Calculated properties

WMo₇N₈ [#156] by MACE-MPA-0 (machine-learned potential) => G_VRH 196.5 GPa, aggregate Young's modulus Y (VRH) 500.7 GPa, elastic modulus C11 554.7 GPa, elastic modulus C12 187.2 GPa, elastic modulus C13 274.0 GPa, elastic modulus C33 854.9 GPa
Sr2MnFeO6 [Fm-3m] by PET-OMat-S (machine-learned potential) => G_VRH 79.72 GPa, aggregate Young's modulus Y (VRH) 196.7 GPa, elastic modulus C11 222.3 GPa, elastic modulus C12 73.67 GPa, elastic modulus C44 83.53 GPa, polycrystalline Poisson's ratio ν (Hill average) 0.234
H2NiO2 [P-3m1], started as P-3m1 by r2SCAN+rVV10 => G_VRH 47.66 GPa, aggregate Young's modulus Y (VRH) 118.8 GPa, elastic modulus C11 195.8 GPa, elastic modulus C12 80.66 GPa, elastic modulus C13 34.62 GPa, elastic modulus C33 86.70 GPa
Ti3Hf5C4 [P3m1] by PET-OMat-S (machine-learned potential) => G_VRH 70.91 GPa, aggregate Young's modulus Y (VRH) 181.2 GPa, elastic modulus C11 288.3 GPa, elastic modulus C12 93.14 GPa, elastic modulus C13 65.50 GPa, elastic modulus C33 215.1 GPa
ScGa₂Al₅N₈ [#111] by PET-MAD-S 1.6 (machine-learned potential) => G_VRH 106.5 GPa, aggregate Young's modulus Y (VRH) 269.2 GPa, elastic modulus C11 272.5 GPa, elastic modulus C12 147.7 GPa, elastic modulus C13 147.8 GPa, elastic modulus C33 275.8 GPa
WMoSe₄ [#187] by rVV10 => G_VRH 32.35 GPa, aggregate Young's modulus Y (VRH) 79.99 GPa, elastic modulus C11 168.6 GPa, elastic modulus C12 39.52 GPa, elastic modulus C13 14.09 GPa
WCr₇ [#10] by PET-OMat-S (machine-learned potential) => G_VRH 119.0 GPa, aggregate Young's modulus Y (VRH) 300.5 GPa, polycrystalline Poisson's ratio ν (Hill average) 0.263, aggregate compressional wave velocity V_P 6.320 km/s, isotropic aggregate V_S 3.583 km/s, Debye temperature Θ_D from the average sound velocity 514.2 K
sphalerite-type CdSe by LDA => G_VRH 16.48 GPa, aggregate Young's modulus Y (VRH) 45.04 GPa, elastic modulus C11 68.82 GPa, elastic modulus C12 49.74 GPa, elastic modulus C44 23.78 GPa; vs experiment: CdSe (F-43m): Young's modulus = 53 GPa (film, on GaSb (211)B substrate, nanoindentation); CdSe (P63mc): shear modulus = 15.3 GPa
B1 InN by r2SCAN => G_VRH 109.6 GPa, aggregate Young's modulus Y (VRH) 274.7 GPa, elastic modulus C11 292.5 GPa, elastic modulus C12 132.1 GPa, elastic modulus C44 135.1 GPa
AgAuPb₄ [#97] by MACE-MPA-0 (machine-learned potential) => G_VRH 10.16 GPa, aggregate Young's modulus Y (VRH) 28.39 GPa, elastic modulus C11 56.69 GPa, elastic modulus C12 42.25 GPa, elastic modulus C13 37.66 GPa, elastic modulus C33 62.63 GPa
BaSrSi₄ [#164] by PET-OMat-S (machine-learned potential) => G_VRH 35.96 GPa, aggregate Young's modulus Y (VRH) 87.56 GPa, elastic modulus C11 111.8 GPa, elastic modulus C12 44.04 GPa, elastic modulus C13 24.13 GPa, elastic modulus C33 73.26 GPa
face-centered cubic Al by EAM (force field) => G_VRH 25.65 GPa, aggregate Young's modulus Y (VRH) 69.06 GPa, elastic modulus C11 104.6 GPa, elastic modulus C12 59.97 GPa, elastic modulus C44 28.16 GPa, polycrystalline Poisson's ratio ν (Hill average) 0.346; vs experiment: shear modulus = 26.1 GPa (293 K), Young's modulus = 68.9 GPa (wire), C11 = 106.75 GPa (single crystal, 298 K), C12 = 61 GPa (fcc, single crystal, 298 K), C44 = 28.3 GPa (fcc, single crystal), Poisson's ratio = 0.345 (fcc)
BaZrPb6 [P4/mmm] by PET-OMat-S (machine-learned potential) => G_VRH 13.49 GPa, aggregate Young's modulus Y (VRH) 36.10 GPa, elastic modulus C11 49.69 GPa, elastic modulus C12 28.18 GPa, elastic modulus C13 30.56 GPa, elastic modulus C33 56.18 GPa
CoCu4 [R-3m] by PET-OMat-S (machine-learned potential) => G_VRH 56.69 GPa, aggregate Young's modulus Y (VRH) 151.2 GPa, elastic modulus C11 254.9 GPa, elastic modulus C12 117.4 GPa, elastic modulus C13 89.61 GPa, elastic modulus C33 261.1 GPa
PtAg4 [Immm] by EAM (force field) => G_VRH 38.92 GPa, aggregate Young's modulus Y (VRH) 105.6 GPa
Sn₃N₄ [#159] by PET-MAD-S 1.6+D3(BJ) (machine-learned potential) => G_VRH 45.99 GPa, aggregate Young's modulus Y (VRH) 122.2 GPa, elastic modulus C11 184.5 GPa, elastic modulus C12 90.33 GPa, elastic modulus C13 83.00 GPa, elastic modulus C33 185.8 GPa; vs experiment: Sn3N4 (γ, spinel, Fd-3m): shear modulus = 64 GPa (nanoindentation)